First-principles data

Task: estimate the DFT-r2SCAN result for AlB2-type ZrB2 (space group P6/mmm) (spin-orbit: if heavy).
Answer: electrical resistivity of a square nanowire 8 nm wide at 300 K (r2SCAN, with any SOC correction) 29.1 μΩ cm

Task: estimate the DFT-r2SCAN result for the Ba-Ga compound BaGa4 (space group I4/mmm, No. 139) (spin-orbit: if heavy).
Answer: electrical resistivity of a square nanowire 8 nm wide at 300 K (r2SCAN, with any SOC correction) 41.2 μΩ cm

Task: estimate the DFT-r2SCAN result for Ti2CN (space group R-3m, No. 166) (spin-orbit: if heavy).
Answer: electrical resistivity of a square nanowire 8 nm wide at 300 K (r2SCAN, with any SOC correction) 24.1 μΩ cm

Q: What does DFT-r2SCAN give for the Mg-Cu-Ag-In compound Mg8Cu2AgIn3 (space group P4/mmm, No. 123) (spin-orbit: if heavy)?
A: The electrical resistivity of a square nanowire 8 nm wide at 300 K (r2SCAN, with any SOC correction) is 12.0 μΩ cm.

Task: estimate the DFT-r2SCAN result for Li5Ga2Al2 (space group P-3m1) (spin-orbit: if heavy).
Answer: electrical resistivity of a square nanowire 8 nm wide at 300 K (r2SCAN, with any SOC correction) 30.8 μΩ cm

Q: What does DFT-r2SCAN give for the palladium sulfide Pd4S (space group P-421c, No. 114) (spin-orbit: if heavy)?
A: The electrical resistivity of a square nanowire 8 nm wide at 300 K (r2SCAN, with any SOC correction) is 66.5 μΩ cm.

Task: estimate the DFT-r2SCAN result for the La-Cu-Zn compound LaCuZn12 (space group Fm-3c, No. 226) (spin-orbit: if heavy).
Answer: electrical resistivity of a square nanowire 8 nm wide at 300 K (r2SCAN, with any SOC correction) 62.6 μΩ cm

Task: estimate the DFT-r2SCAN result for Sc2SiS (space group Cmcm, No. 63).
Answer: electrical resistivity of a square nanowire 8 nm wide at 300 K (r2SCAN, with any SOC correction) 42.3 μΩ cm, electron transport relaxation time τtr at 300 K (Drude model, r2SCAN, incl. any SOC correction) 13.7 fs, electron-phonon resistivity at 77 K in the Ziman approximation 4.08 μΩ cm, plasma frequency ωp (r²SCAN, with any spin-orbit correction) 3.03 eV, r2SCAN phonon-limited temperature coefficient of resistivity α at 300 K with any correction for spin-orbit coupling 0.390 % per K and resistivity anisotropy ρ_max/ρ_min (r2SCAN, with any spin-orbit correction) 1.75

Task: estimate the DFT-r2SCAN result for shandite-type Ni3In2S2 (spin-orbit: if heavy).
Answer: electrical resistivity of a square nanowire 8 nm wide at 300 K (r2SCAN, with any SOC correction) 39.2 μΩ cm

Q: What does DFT-r2SCAN give for the vanadium nickel boride V4NiB4 (space group C2/m, No. 12) (spin-orbit: if heavy)?
A: The electrical resistivity of a square nanowire 8 nm wide at 300 K (r2SCAN, with any SOC correction) is 34.3 μΩ cm.

Task: estimate the DFT-r2SCAN result for the Mg-Ag-In compound Mg8Ag3In3 (space group P4/mmm, No. 123) (spin-orbit: if heavy).
Answer: electrical resistivity of a square nanowire 8 nm wide at 300 K (r2SCAN, with any SOC correction) 13.2 μΩ cm

Q: What does DFT-r2SCAN give for Sc5As4Se (space group I4/m, No. 87) (spin-orbit: if heavy)?
A: The electrical resistivity of a square nanowire 8 nm wide at 300 K (r2SCAN, with any SOC correction) is 34.6 μΩ cm.